Calculated properties

Task: estimate the r²SCAN result for RhNi2Se4 (P-1).
Answer: average interband dielectric loss factor ε″ over the 800–2500 nm band 30

Q: What does r²SCAN give for LaNiNb2N4 (Cmcm)?
A: The principal EFG component Vzz at the La site is 10.4 ×10²¹ V/m², the EFG asymmetry (La) is 0.95, the magnitude of CQ(La) is 51.7 MHz, the highest La NQR frequency is 10.0 MHz, the principal EFG component Vzz at the Ni site is 5.59 ×10²¹ V/m² and the EFG asymmetry (Ni) is 0.69.